Crystal; Symmetry; Case; observed; Method; Remark; Result
YScCu2O4; P-3m1, no. 164; -; -; PBEsol; -; "Voigt–Reuss–Hill shear modulus 38.25 GPa; aggregate Young's modulus Y (VRH) 104.9 GPa; elastic stiffness c11 193.8 GPa; elastic stiffness c12 72.85 GPa; elastic stiffness c13 102.8 GPa"
LiYAuAl; F-43m, no. 216; -; -; r2SCAN; -; volume per atom 18.4 Å^3/atom
Cs2PdH4; I4/mmm, no. 139; -; -; r2SCAN; -; volume per atom 24.8 Å^3/atom
BaClBr; Pnma, no. 62; -; -; r2SCAN; -; computed E_gap 5.43 eV
Ca2Cu2PAs; P-6m2, no. 187; +1.6% uniaxial deformation along [1-100]; -; r2SCAN; -; ⟨ε⊥⟩ -0.373 %
1T-palladium ditelluride; -; -2.25% [0001] uniaxial strain, lateral dimensions fixed; unstrained PdTe2 (C6, P-3m1): band gap = 0 eV (a metal, no gap); LDA; -; computed E_gap 0.00 eV
Mg3Ca; P63/mmc; -; -; PBEsol; -; "ab-plane electron-phonon resistivity at 300 K 11.58 uOhm cm; ρph(300 K) along c 15.80 uOhm cm; electron-phonon coupling parameter 0.295; electron MFP at 300 K 10.94 nm"
W4GeSi7; P4mm, no. 99; -; -; HSE06; -; electronic density of states near the Fermi level (within about 0.4 eV) 0.072 states/eV per atom
CsNaCdO2; C2/m, no. 12; -; -; r2SCAN; without LO-TO splitting; maximum zone-center phonon frequency (no LO-TO splitting) 466 cm^-1
Ga5N2P2As; R3m, no. 160; -; -; HSE06; -; electronic density of states near the Fermi level (within about 0.2 eV) 0.040 states/eV per atom
AlIn2BNP3; Cm, no. 8; -; -; PBEsol; -; "transverse wave speed cT in a polycrystalline solid 3.157 km s⁻¹; elastic-constant Debye temperature TD 402.5 K"
SrSiTeO6; P-6c2, no. 188; -; -; PBEsol; -; static relative permittivity 9.0
InGa5BP7; R3m, no. 160; -; -; PBEsol; -; enthalpy of formation -0.24 eV per atom
In6GaSb7; R3m; -; -; r2SCAN; -; enthalpy of formation -0.23 eV per atom
CuPbAsO4; P-1, no. 2; +0.75% (001) biaxial strain; -; PBEsol; -; "lowest optical phonon frequency at Γ (imaginary shown as negative) 47.71 cm^-1; n∞ (orientational average) 2.190"
CuAuSn; R-3m; on the lattice of CuInSn; -; HSE06; -; electronic density of states near the Fermi level (within about 0.2 eV) 0.305 states/eV per atom